First-principles data

r2SCAN meta-GGA predicts that tetragonal V$_{5}$S$_{4}$ (No. 87) has a plasma frequency of 1.78 eV, a rms Fermi velocity of 2.54 ×10⁵ m/s, a resistivity times mean free path of 40.6 ×10⁻¹⁶ Ω m², a lowest plasma frequency of 1.08 eV, a highest plasma frequency of 2.68 eV and a resistivity times mean free path along best axis of 19.0 ×10⁻¹⁶ Ω m². r2SCAN+rVV10 predicts that hexagonal Y$_{3}$Sc$_{3}$RuBi$_{2}$ (No. 189) has a plasma frequency of 1.87 eV, a rms Fermi velocity of 2.11 ×10⁵ m/s, a resistivity times mean free path of 32.3 ×10⁻¹⁶ Ω m², a lowest plasma frequency of 1.81 eV, a highest plasma frequency of 1.98 eV and a resistivity times mean free path along best axis of 27.0 ×10⁻¹⁶ Ω m². r2SCAN meta-GGA gives orthorhombic SrLaAg$_{3}$ (No. 63) a plasma frequency of 2.84 eV, a rms Fermi velocity of 3.97 ×10⁵ m/s, a resistivity times mean free path of 27.4 ×10⁻¹⁶ Ω m², a lowest plasma frequency of 2.22 eV, a highest plasma frequency of 3.47 eV and a resistivity times mean free path along best axis of 19.7 ×10⁻¹⁶ Ω m². r2SCAN meta-GGA gives rhombohedral Sc$_{2}$RhAl$_{3}$ (No. 166) a plasma frequency of 4.27 eV, a rms Fermi velocity of 4.65 ×10⁵ m/s, a resistivity times mean free path of 13.3 ×10⁻¹⁶ Ω m², a lowest plasma frequency of 4.25 eV, a highest plasma frequency of 4.32 eV and a resistivity times mean free path along best axis of 12.1 ×10⁻¹⁶ Ω m². r2SCAN meta-GGA predicts that Pt2TiGa (Pmmn) has a plasma frequency of 3.75 eV, a rms Fermi velocity of 3.58 ×10⁵ m/s, a resistivity times mean free path of 13.8 ×10⁻¹⁶ Ω m², a lowest plasma frequency of 3.20 eV, a highest plasma frequency of 4.28 eV and a resistivity times mean free path along best axis of 11.8 ×10⁻¹⁶ Ω m². r2SCAN meta-GGA predicts that Pt6Ga8Al (R-3) has a plasma frequency of 5.06 eV, a rms Fermi velocity of 8.56 ×10⁵ m/s, a resistivity times mean free path of 18.1 ×10⁻¹⁶ Ω m², a lowest plasma frequency of 4.05 eV, a highest plasma frequency of 5.49 eV and a resistivity times mean free path along best axis of 15.7 ×10⁻¹⁶ Ω m². r2SCAN meta-GGA predicts that tetragonal Ta$_{5}$MnRu$_{4}$ (No. 123) has a plasma frequency of 4.35 eV, a rms Fermi velocity of 3.77 ×10⁵ m/s, a resistivity times mean free path of 11.5 ×10⁻¹⁶ Ω m², a lowest plasma frequency of 3.27 eV, a highest plasma frequency of 4.81 eV and a resistivity times mean free path along best axis of 9.86 ×10⁻¹⁶ Ω m². r2SCAN meta-GGA gives tetragonal La$_{2}$Pd$_{3}$Zn$_{4}$Sn (No. 115) a plasma frequency of 3.91 eV, a rms Fermi velocity of 4.55 ×10⁵ m/s, a resistivity times mean free path of 15.7 ×10⁻¹⁶ Ω m², a lowest plasma frequency of 2.21 eV, a highest plasma frequency of 4.53 eV and a resistivity times mean free path along best axis of 11.9 ×10⁻¹⁶ Ω m². r2SCAN meta-GGA predicts that Ta2Cr3Al (R-3m) has a plasma frequency of 4.26 eV, a rms Fermi velocity of 4.15 ×10⁵ m/s, a resistivity times mean free path of 11.7 ×10⁻¹⁶ Ω m², a lowest plasma frequency of 3.83 eV, a highest plasma frequency of 4.45 eV and a resistivity times mean free path along best axis of 10.5 ×10⁻¹⁶ Ω m². r2SCAN meta-GGA predicts that rhombohedral Sc$_{4}$Ir$_{2}$Pd (No. 166) has a plasma frequency of 4.09 eV, a rms Fermi velocity of 4.85 ×10⁵ m/s, a resistivity times mean free path of 14.7 ×10⁻¹⁶ Ω m², a lowest plasma frequency of 4.06 eV, a highest plasma frequency of 4.17 eV and a resistivity times mean free path along best axis of 14.0 ×10⁻¹⁶ Ω m². r2SCAN meta-GGA gives tetragonal Cu$_{8}$Si (No. 139) a plasma frequency of 7.30 eV, a rms Fermi velocity of 9.10 ×10⁵ m/s, a resistivity times mean free path of 8.71 ×10⁻¹⁶ Ω m², a lowest plasma frequency of 7.12 eV, a highest plasma frequency of 7.63 eV and a resistivity times mean free path along best axis of 7.86 ×10⁻¹⁶ Ω m². r2SCAN+U predicts that CaNiO3 (I4/mcm) has a plasma frequency of 2.98 eV, a rms Fermi velocity of 3.94 ×10⁵ m/s, a resistivity times mean free path of 23.6 ×10⁻¹⁶ Ω m², a lowest plasma frequency of 2.84 eV, a highest plasma frequency of 3.25 eV and a resistivity times mean free path along best axis of 23.3 ×10⁻¹⁶ Ω m². r2SCAN meta-GGA gives monoclinic LaY$_{5}$S$_{6}$ (No. 12) a plasma frequency of 5.81 eV, a rms Fermi velocity of 7.66 ×10⁵ m/s, a resistivity times mean free path of 11.9 ×10⁻¹⁶ Ω m², a lowest plasma frequency of 5.72 eV, a highest plasma frequency of 5.93 eV and a resistivity times mean free path along best axis of 11.6 ×10⁻¹⁶ Ω m². r2SCAN meta-GGA gives tetragonal Mg$_{3}$TiIr$_{4}$ (No. 123) a plasma frequency of 6.16 eV, a rms Fermi velocity of 7.98 ×10⁵ m/s, a resistivity times mean free path of 10.9 ×10⁻¹⁶ Ω m², a lowest plasma frequency of 6.10 eV, a highest plasma frequency of 6.29 eV and a resistivity times mean free path along best axis of 10.8 ×10⁻¹⁶ Ω m². r2SCAN meta-GGA gives Zr2GeN (P63/mmc) a plasma frequency of 5.67 eV, a rms Fermi velocity of 7.14 ×10⁵ m/s, a resistivity times mean free path of 11.3 ×10⁻¹⁶ Ω m², a lowest plasma frequency of 3.62 eV, a highest plasma frequency of 6.46 eV and a resistivity times mean free path along best axis of 8.74 ×10⁻¹⁶ Ω m². r2SCAN meta-GGA gives In3Ga12Sn (P4/mmm) a plasma frequency of 8.60 eV, a rms Fermi velocity of 12.1 ×10⁵ m/s, a resistivity times mean free path of 8.46 ×10⁻¹⁶ Ω m², a lowest plasma frequency of 6.76 eV, a highest plasma frequency of 9.39 eV and a resistivity times mean free path along best axis of 7.20 ×10⁻¹⁶ Ω m². r2SCAN meta-GGA predicts that monoclinic ZnAl$_{5}$ (No. 8) has a plasma frequency of 11.10 eV, a rms Fermi velocity of 14.2 ×10⁵ m/s, a resistivity times mean free path of 5.94 ×10⁻¹⁶ Ω m², a lowest plasma frequency of 10.50 eV, a highest plasma frequency of 11.70 eV and a resistivity times mean free path along best axis of 5.45 ×10⁻¹⁶ Ω m². r2SCAN meta-GGA gives tetragonal Sc$_{2}$MgPd (No. 123) a plasma frequency of 3.84 eV, a rms Fermi velocity of 3.90 ×10⁵ m/s, a resistivity times mean free path of 13.8 ×10⁻¹⁶ Ω m², a lowest plasma frequency of 3.43 eV, a highest plasma frequency of 4.56 eV and a resistivity times mean free path along best axis of 10.7 ×10⁻¹⁶ Ω m². r2SCAN meta-GGA predicts that BaPt2Ga3 (Cmcm) has a plasma frequency of 3.38 eV, a rms Fermi velocity of 4.78 ×10⁵ m/s, a resistivity times mean free path of 22.7 ×10⁻¹⁶ Ω m², a lowest plasma frequency of 3.31 eV, a highest plasma frequency of 3.47 eV and a resistivity times mean free path along best axis of 19.6 ×10⁻¹⁶ Ω m². r2SCAN meta-GGA gives BaPd2In (R-3m) a plasma frequency of 4.81 eV, a rms Fermi velocity of 6.69 ×10⁵ m/s, a resistivity times mean free path of 15.4 ×10⁻¹⁶ Ω m², a lowest plasma frequency of 2.19 eV, a highest plasma frequency of 5.69 eV and a resistivity times mean free path along best axis of 11.4 ×10⁻¹⁶ Ω m². r2SCAN+rVV10 gives monoclinic Zr$_{3}$AsTe$_{3}$ (No. 11) a plasma frequency of 2.71 eV, a rms Fermi velocity of 3.97 ×10⁵ m/s, a resistivity times mean free path of 28.8 ×10⁻¹⁶ Ω m², a lowest plasma frequency of 1.26 eV, a highest plasma frequency of 3.48 eV and a resistivity times mean free path along best axis of 19.4 ×10⁻¹⁶ Ω m². r2SCAN meta-GGA gives orthorhombic ZrAuZn$_{2}$ (No. 63) a plasma frequency of 3.92 eV, a rms Fermi velocity of 4.63 ×10⁵ m/s, a resistivity times mean free path of 16.1 ×10⁻¹⁶ Ω m², a lowest plasma frequency of 3.29 eV, a highest plasma frequency of 4.45 eV and a resistivity times mean free path along best axis of 13.3 ×10⁻¹⁶ Ω m². r2SCAN meta-GGA gives rhombohedral Ba$_{3}$YAl$_{8}$ (No. 160) a plasma frequency of 3.93 eV, a rms Fermi velocity of 5.90 ×10⁵ m/s, a resistivity times mean free path of 19.5 ×10⁻¹⁶ Ω m², a lowest plasma frequency of 3.53 eV, a highest plasma frequency of 4.12 eV and a resistivity times mean free path along best axis of 17.9 ×10⁻¹⁶ Ω m². r2SCAN meta-GGA gives monoclinic YAgZn (No. 12) a plasma frequency of 4.02 eV, a rms Fermi velocity of 4.46 ×10⁵ m/s, a resistivity times mean free path of 15.0 ×10⁻¹⁶ Ω m², a lowest plasma frequency of 3.47 eV, a highest plasma frequency of 4.29 eV and a resistivity times mean free path along best axis of 12.4 ×10⁻¹⁶ Ω m².